Crystal; Symmetry; Theory; Result
D023 MgAg3; -; r2SCAN; "spectral position of the reflectivity minimum 460 nm; R at the reflectance dip 55 %"
orthorhombic La2Pt3; Cmce, orthorhombic; r2SCAN; formation energy per atom -1.2 eV/atom
tetragonal Y8InSe4; I4/m, tetragonal; r2SCAN+rVV10; formation energy per atom -1.3 eV/atom
orthorhombic Sn6Br5Cl7; Amm2, orthorhombic; r2SCAN+rVV10; cell volume per atom 33 Å^3/atom
cubic magnesium hexafluorosilicate (MgSiF6); Fm-3m, cubic; r2SCAN; "Si–F nearest-neighbor distance 1.69 Å; Mg–F nearest-neighbor distance 1.97 Å"
FeSeS; P21/c; r2SCAN; energy spacing of the two uppermost valence bands 0.10 eV
rhombohedral NiSi64; R-3m, rhombohedral; r2SCAN; bulk modulus B0 98 GPa
orthorhombic La5RhAg2; Pnma, orthorhombic; r2SCAN; "number of 4d electrons per silver atom in filled states 9.7; DOS-weighted average of E − EF over occupied Ag 4d states -5.09 eV"
Sc2Fe2Ga2C; C2/m; r2SCAN; "logarithmic volume derivative of the magnetic moment 1.21; K 108 GPa"
GdPd2Ga; Pnma; r2SCAN; "abs(CQ) for Pd 103 MHz; max. NQR freq. (Pd) 28.2 MHz; electric field gradient (EFG) Vzz at gallium nuclei 4.88 ×10²¹ V/m²; η of the EFG at Ga 0.10; abs(CQ) for Ga 20.2 MHz; max. NQR freq. (Ga) 10.1 MHz"
monoclinic FrPu2F8; C2/m, monoclinic; r2SCAN; DOS(EF) (with SOC) 0.80 per eV per atom
monoclinic C14H16N6O4; P21, monoclinic; r2SCAN+rVV10 shifted to the HSE06 gap; "static index of refraction (electronic only) 1.70; ε_inf 2.88; 589 nm refractive index 1.73; optical anisotropy Δn in the long-wavelength limit 0.178; birefringence (λ = 589 nm) 0.195; Abbe's number 33"
orthorhombic Ti2Mn3Si4; Cmce, orthorhombic; r2SCAN; "titanium 3d density of states at the Fermi energy per eV per titanium atom 0.81; manganese 3d density of states at the Fermi energy per eV per manganese atom 0.69; silicon 3p density of states at the Fermi energy per eV per silicon atom 0.13"
tetragonal Pd8Bi2As; P4/mmm, tetragonal; r2SCAN; "Pd–As nearest-neighbor distance 2.51 Å; smallest palladium–palladium separation d_min 2.88 Å; Pd–Bi nearest-neighbor distance 2.90 Å"
triclinic Fe3IBr7; P1, triclinic; r2SCAN+U+rVV10; "hole effective mass mh* at 4° to the [01−1] axis 0.82 m₀; hole effective mass mh* at 10° to the [111] axis 6.5 m₀; effective mass of holes at 17° to the bc-plane normal 20 m₀"
tetragonal RuIr5; P4/mmm, tetragonal; r2SCAN; "plasma energy 9.52 eV; Fermi-surface rms average of vF 7.61 ×10⁵ m/s; product of resistivity and mean free path 4.32 ×10⁻¹⁶ Ω m²; lowest plasma frequency ωp 8.66 eV; max. plasma freq. 9.92 eV; best-axis ρλ 3.95 ×10⁻¹⁶ Ω m²"
orthorhombic Ca2MnFeO5; Pnma, orthorhombic; r2SCAN+U; "single-crystal elastic constant C11 208 GPa; single-crystal elastic constant C12 98.9 GPa; single-crystal elastic constant C13 85.9 GPa; single-crystal elastic constant C22 192 GPa; single-crystal elastic constant C23 115 GPa; single-crystal elastic constant C33 207 GPa"
trigonal RbScGeBr6; P312, trigonal; HSE06; "calculated minimum direct band gap 3.82 eV; calculated band gap including spin-orbit coupling 3.72 eV"
cubic Ca3Rh4Si4; I-43m, cubic; r2SCAN; "shear modulus of elasticity 51.5 GPa; modulus of elasticity in tension 136 GPa; transverse contraction ratio 0.32; theoretical density 5.27 g/cm^3; K 122 GPa; universal anisotropy index A^U 0.08"
trigonal Y2Rh3In; P-3m1, trigonal; r2SCAN; Fermi-level density of states 0.33 per eV per atom
orthorhombic Ba3SrBi2S; Immm, orthorhombic; r2SCAN+rVV10; "single-crystal elastic constant C44 11.7 GPa; single-crystal elastic constant C55 10.7 GPa; single-crystal elastic constant C66 12.9 GPa"
triclinic V7Sb3O24; P1, triclinic; r2SCAN+U; "single-crystal elastic constant C45 0.2 GPa; single-crystal elastic constant C46 -0.6 GPa; single-crystal elastic constant C56 4.9 GPa"
tetragonal Rb4YPu3O12; I4/mmm, tetragonal; r2SCAN; magnetic moment 0.2 μB per atom
ScAu4ZnAl2; R-3m; r2SCAN; bulk modulus B0 116 GPa
monoclinic C8H7Cl2NO; P21/c, monoclinic; r2SCAN+rVV10; "mean net atomic charge of C from Bader analysis 0.26 e; mean net atomic charge of H from Bader analysis 0.14 e; mean net atomic charge of O from Bader analysis -1.26 e; mean net atomic charge of N from Bader analysis -1.34 e; mean net atomic charge of Cl from Bader analysis -0.24 e"
orthorhombic C8H8Cl4N4Zn; Cmcm, orthorhombic; r2SCAN+rVV10; "single-crystal elastic constant C44 11.2 GPa; single-crystal elastic constant C55 8.2 GPa; single-crystal elastic constant C66 6.1 GPa"
Ce4UO8S2; R-3m; r2SCAN+rVV10; "mean net atomic charge of Ce from Bader analysis 2.23 e; mean net atomic charge of U from Bader analysis 2.83 e; mean net atomic charge of O from Bader analysis -1.24 e; mean net atomic charge of S from Bader analysis -0.91 e"
tetragonal Fr2TaOCl5; I4mm, tetragonal; r2SCAN+rVV10 shifted to the HSE06 gap; "static index of refraction (electronic only) 1.79; ε_inf 3.19; 589 nm refractive index 1.82; optical anisotropy Δn in the long-wavelength limit 0.011; birefringence (λ = 589 nm) 0.019; Abbe's number 32"
rhombohedral yttrium indium oxide (YInO3); R-3c, rhombohedral; r2SCAN shifted to the HSE06 gap; "static index of refraction (electronic only) 1.99; ε_inf 3.95; 589 nm refractive index 2.03; optical anisotropy Δn in the long-wavelength limit 0.104; birefringence (λ = 589 nm) 0.105; Abbe's number 36"
monoclinic YGe2; Cm, monoclinic; r2SCAN; "smallest germanium–germanium separation d_min 2.53 Å; Y–Ge nearest-neighbor distance 2.91 Å"
orthorhombic W3Rh3Pt2; Pmmm, orthorhombic; r2SCAN; "optical reflectivity R at 450 nm 64 %; optical reflectivity R at 550 nm 66 %; optical reflectivity R at 633 nm 67 %; optical reflectivity R at 650 nm 67 %"
Ti2CoNiPt2Al2; P-4m2; r2SCAN with spin–orbit coupling; "anisotropy constant K 0.10 MJ/m³; magnetocrystalline energy 0.072 meV per magnetic atom"